[PBE] Cd₂HgS₂Se (P3m1): bulk modulus = 50 GPa